Calculated properties

Compound & Space group & Case & Method & Remark & Result \\
\hline
the gas-phase dissociative ionization e⁻ + RuO2I2 → RuOI2⁺ + O + 2 e⁻ & - & - & ωB97M-V//ωB97X-D3(BJ) & not checked against measurements & thermodynamic energy threshold E$_{thr}$ at 0 K 12.87 eV \\
the reaction Ir(C2H4)2(Cp)* + O* → Ir(C2H4)2* + cyclo[CH(O)CHCHCHCH]* on Ir(111) & - & - & harmonic transition-state theory on r2SCAN+rVV10//rev-vdW-DF2 & the same calculation in rev-vdW-DF2 missed its lab check on barriers; only an estimate, as no saddle converged & log10 of the forward rate constant in site⁻¹ s⁻¹ at 200 °C and unit coverages 11.0; log10 of the forward rate constant in site⁻¹ s⁻¹ at 300 °C and unit coverages 11.2; log10 of the forward rate constant in site⁻¹ s⁻¹ at 400 °C and unit coverages 11.4; log10 of the reverse reaction rate per site in s⁻¹ at unit coverages and 300 °C -11.1 \\
Si$_{32}$P$_{4}$O$_{74}$ model of phosphosilicate glass with one phosphorus atom per eight silicon atoms & - & one He atom, saddle point at the diffusion bottleneck in one simulation cell, ring of 9 Si + 1 P + 10 O, center 2.21 Å from the nearest unperturbed host atom, closest contact d(He–O) = 2.41 Å & r2SCAN+rVV10 & the glass is a bond-switching model & guest harm. vib. freq. (highest, glass fixed) 410 1/cm; 2nd highest harmonic vibrational wavenumber of the guest in the rigid glass 260 1/cm \\
Ti in place of one Al atom 4.3 Å below the Al/Rh-terminated RhAl(110) surface & - & - & r2SCAN+rVV10 on rescaled rev-vdW-DF2 geometries & the same calculation in rev-vdW-DF2 missed its lab check on pure metals & substitutional formation energy E$_{form}$ (Ti supplied by solid titanium, Al removed to solid aluminum) 0.37 eV \\
C2H5 adsorbed on W(110) & - & - & rev-vdW-DF2 & - & net charge of the adsorbed species by Bader analysis -0.50 e; adsorbate-induced work function change, one adsorbate per 1.14 nm² -0.61 eV; upper end of the adsorbate's harmonic vibrational spectrum 3038 1/cm \\
zinc- and tantalum-codoped wurtzite GaN, with 8.33% and 4.17% of cation sites occupied, respectively & - & cell and ions relaxed to zero stress, single Ga$_{42}$Zn$_{4}$Ta$_{2}$N$_{48}$ SQS cell & GGA-PBEsol & not checked against measurements & k$_{t}$^2 1.8 % \\
amorphous InGaZnO4 (cooled at 3 K/ps) & - & O atom (bonded to 1 In and 1 Ga; 3.28 Å from the defect) at an O vacancy (charge 0; the missing O was bonded to 1 In, 1 Ga and 2 Zn; nearest metals Ga at 1.7 Å, Zn at 1.7 Å, In at 2.6 Å, Zn at 2.8 Å and Ga at 3.7 Å) & LAK on r2SCAN geometries & such values missed their lab check; a learned potential made the glass & C_Q (e²qQ/h) of ¹⁷O 4.72 MHz \\
aqueous conversion of [Bi(C6H5O7)(H2O)4] (distorted capped trigonal prismatic, singlet, ligand bound by 1 alcohol O and 2 carboxyl O, protonated at carboxyl O) to [Bi(C6H5O7)(H2O)2] (square pyramidal, singlet, ligand bound by 1 alcohol O and 2 carboxyl O, protonated at carboxyl O) & - & balanced by liquid water; ligand, in any protonation state: citrate & r2SCAN-D4/SMD//B3LYP-D4 with no outer waters & not checked against measurements & standard-state Gibbs free energy change (25 °C) -2.7 kJ mol⁻¹ \\
transformation of Ti(OH)$_{3}$(OHf(OH)$_{3}$) into P(O)(OH)$_{2}$(OHf(OH)$_{3}$) by aqueous H$_{3}$PO$_{4}$ with Ti(OH)$_{4}$ as the by-product & - & non-ionized species at 1 mol·L⁻¹ in pure water, solvent not modeled explicitly & LC-ωPBE-D3(BJ)/SMD//B3LYP-D4 & checked against only a few measurements & Gibbs free energy of reaction at 25 °C -14.4 kJ mol⁻¹ \\
orthorhombic antipolar Hf$_{0.5}$Zr$_{0.5}$O$_{2}$ (space group No. 61, Pbca) containing aluminum on 6.25% of its cation sites and charge-balancing oxygen vacancies on 1.56% of its O sites & - & lattice-matched to the polar phase's (001) plane under 0% biaxial strain, own minimum-energy orientation, cation disorder from a single Hf$_{15}$Zr$_{15}$Al$_{2}$O$_{63}$ SQS & r2SCAN+rVV10 & not checked against measurements & shortest lattice parameter of the pseudocubic cell 5.000 Å; intermediate pseudo-cubic cell parameter 5.019 Å; length of the longest pseudocubic cell edge 5.240 Å \\
clean Al(111) & - & C atom (bonded to 3 H and N; one of 2 alike) of intact adsorbed SiMe3(NMe2), at a coverage of 0.91/nm² & r2SCAN ΔSCF on r2SCAN+rVV10 geometries & its lab check passed, but had no case like this; the hole is probably overscreened in this small cell & Fermi-referenced C 1s XPS binding energy calibrated to a single measured peak 286.46 eV \\
MgO & Fm$\bar{3}$m & interstitial nitrogen atom ($\mathrm{N_{i}}$), net charge -1 e & HSE & - & shortest N–O interatomic distance 1.44 Å; N–O stretching force constant for the nearest O atom 31.7 eV/Å²; d(N–Mg) for the 2 closest Mg atoms 1.90 Å; N–Mg bond-stretching force constant (2 nearest Mg neighbours) 13.1 eV/Å²; distance between N and its 3rd closest Mg neighbor 2.01 Å; N–Mg stretching force constant for the 3rd nearest Mg atom 7.5 eV/Å² \\
the aqueous cleavage of the Si-N bond of Si(NH2)2(OH)-NHSiH3 (a cluster model of silicon nitride) by HF with H3O⁺ & - & 3 further explicit waters, etchant at 1 mol/L, its parts already together, associative path & DLPNO-CCSD(T)/CBS//B3LYP-D4 plus ωB97M-V/SMD solvation & this method missed its lab check; probably overstates the barrier, as another protonated group would leave first; ωB97M-V's Si-N barriers are far below those from measured etch rates & Gibbs free energy of activation ΔG‡ at 25 °C for the greatest climb from the reactants or any previously reached minimum 42.6 kJ mol⁻¹; lg(k/s⁻¹) per bond from Eyring theory at 25 °C and c(preassociated etchant) = 1 mol/L 5.3 \\
a free-standing (101) film of 6 cation layers cut from rutile (P42/mnm) TiO2 & - & 2×1 cell, with 1 H2O taken up on each face per 50 Å² cell & r2SCAN on r2SCAN+rVV10 geometries & not checked against measurements; these methods wrongly put other TiO2 phases below rutile & energy with respect to bulk rutile (P42/mnm) and gas-phase H$_{2}$O at 0 K 201.4 meV per cation \\
Zn-doped puckered GeS monolayer, Zn on the Ge sublattice, free-standing & - & - & r2SCAN+rVV10 + spin-orbit coupling & such values missed their lab check & (0/-) level relative to the valence band maximum 2.28 eV; (0/-) level's depth below the conduction band minimum -0.33 eV; vacuum-aligned ε(0/-1) -3.05 eV \\
Al$_{3}$Sc & Pm$\bar{3}$m & - & RPBE on rescaled r2SCAN geometries & not checked against measurements & ballistic conductance per cross-sectional area of the bulk crystal for [1$\bar{1}$0] transport at 300 K 0.562 ×10¹⁵ S/m² \\
wurtzite AlN & - & (0001) film at +1% biaxial strain & GGA-PBEsol & the same calculation in r2SCAN+rVV10 missed its lab check & k$_{t}$^2 10.0 % \\
clean Cu(111) & - & ordered monolayer of the amine C8H19N (R-NH2 → RNH2*, R = octyl), molecular coverage 5.21 nm⁻², 2 per periodic cell & rev-vdW-DF2 & this kind of calculation missed its lab check; such tilts were far too large; not every molecule is bonded to the surface & mean chain tilt from the substrate normal 22.5 degrees \\
Si0.5Ge0.5(100)-(2×1), with one H on each dimer atom & - & C atom (in CH3; bonded to 3 H, and to Si of the surface) of reacted GaMe3 (split into C2H6Ga (on Ge) and CH3 (on Si)), coverage 0.82 per nm² & PBEsol ΔSCF on r2SCAN+rVV10 geometries & not checked against measurements; one random arrangement of the alloy; other products may be lower & C 1s core-level shift (CLS) referenced to C with 3 H and one Ga as bonded neighbors in the free TMGa molecule -0.64 eV \\
reaction Ru(Me-amd)2* → Ru(Me-amd)* + Me-amd* on Ru/Si-terminated CsCl-type RuSi(110) & - & Me-amd: N,N'-dimethylacetamidinate & rev-vdW-DF2 & this method puts whole depositions too far uphill & ΔE of reaction with adsorbates at infinite separation 0.72 eV \\
Os & P6$_{3}$/mmc & freestanding 4.1-nm-thick (0001)-oriented thin film, 19-atomic-layer film with current flowing along [11$\bar{2}$0] at 300 K & r²SCAN & not checked against measurements; a lower magnetic state may have been missed & ballistic conductance per unit width for a Fermi level shift of -0.2 eV 62.6 G₀/nm; ballistic conductance per unit width for a Fermi level shift of -0.1 eV 63.3 G₀/nm; ballistic conductance per unit width for a Fermi level shift of +0.1 eV 65.8 G₀/nm; ballistic conductance per unit width for a Fermi level shift of +0.2 eV 67.6 G₀/nm \\
solid Ga(PMe3)H3 & - & molecular solid crystallizing in P21/m, primitive cell containing 2 formula units & r2SCAN-D4//rev-vdW-DF2 & the same calculation in rev-vdW-DF2 missed its lab check on differences between like compounds; melting and decomposition are ignored; this method overstates metal-organics' vapor pressures, on average over tenfold & log10(p$_{vap}$/Pa) at -25 °C -0.5; log10(p$_{vap}$/Pa) at 25 °C 2.2; log10(p$_{vap}$/Pa) at 75 °C 4.0; sublimation point at 1 Torr 298 K \\
adsorbed molybdenum cluster of 4 atoms on clean ZrN(100) & - & lowest-energy 3D or upright configuration & r2SCAN+rVV10 & - & shortest Mo-Mo bond length in the cluster 2.28 Å; minimum distance to surface N atoms 2.09 Å; total Bader charge of the cluster -0.88 e; net Hirshfeld spin moment of the cluster 2.6 μ_B; binding energy of the cluster to the surface, relative to the free cluster in the same frozen geometry (positive if bound) 8.08 eV \\
gas-phase reaction Co(tBu-dad)2 → Co(tBu-dad) + tBu-dad & - & tBu-dad: 1,4-di-tert-butyl-1,4-diazabutadiene & ωB97M(2)//PBE0-D3(BJ) & not checked against measurements; a ground state's spin is unsure & bond dissociation enthalpy at 298 K 314.7 kJ mol⁻¹ \\